First-principles data

| Compound | Space group | System | Theory | Remark | Result |
|---|---|---|---|---|---|
| CdO₆Sn₂Zn | Cm, No. 8 | - | PBE | - | calculated smallest direct gap 1.052 eV |
| Cs₂F₄I₂Zr | P4/mmm, No. 123 | keeping the Cs₂ZrF₄Br₂ lattice | PBE | - | mean NN distance 2.641 Å; mean bond length between the I site and its 8 nearest neighbours 3.467 Å |
| ordered Hf₀.₇₅Zr₀.₂₅O₂ | Amm2, No. 38 | +1% [001] uniaxial strain | PBE | - | cell volume per atom 11.4 Å3/atom |
| CoAgSi2 | Pmn21 | at 6 GPa | PBEsol | - | cell volume per atom 13.2 Å3/atom |
| Ta2TiC3 | Immm | - | LDA | - | electronic density of states near the Fermi level (within about 0.2 eV) 0.312 states/eV per atom |
| K2CuAs | Cmcm | at 3 GPa | PET-MAD-S 1.6 (machine-learned potential) | - | cell volume per atom 25.0 Å3/atom |
| Sc2Ni2Sn | P4/mbm | - | PBE | - | heat of formation -0.61 eV per atom |
| Mo₃S₈Sn | Imm2, No. 44 | +2.25% equibiaxial strain in (010) | PBE+D3(BJ) | - | electronic density of states near the Fermi level (within about 0.4 eV) 0.224 states/eV per atom; E_strain 12.31 meV/atom; ⟨σ_∥⟩ (tension positive) 4.557 GPa |
| Al₂NbNi | I4̄m2, No. 119 | (001) plane strained biaxially by +3%, remaining dimensions unchanged | PBEsol | without LO-TO splitting | maximum zone-center phonon frequency (no LO-TO splitting) 345 cm⁻¹ |
| Mo₂O₁₂ReTe | I4mm, No. 107 | - | PET-OMAD-S (machine-learned potential) | - | cell volume per atom 14.5 Å3/atom |
| Ba2InNbO6 | P4/mmm | - | SevenNet-l3i5 (machine-learned potential) | - | heat of formation -2.50 eV per atom |
| B₅N₂P₃ | Imm2, No. 44 | - | GFN1-xTB (tight binding) | - | calculated smallest direct gap 2.264 eV |
| Bi₂GeSeTe₃ | - | two-dimensional crystal | WC | doubtful | valence band maximum below the vacuum level 5.11 eV |
| B₂GaN₄Sc | P4̄2m, No. 111 | +0.8% [110] uniaxial strain | PBEsol | - | m_e* 1.09 m_0 |
| BaCaO₆Ti₂ | P4/mmm, No. 123 | - | PBEsol | - | cell volume per atom 12.0 Å3/atom |
| O₆Pb₂SnTi | R3m, No. 160 | - | PBE | - | cell volume per atom 13.5 Å3/atom |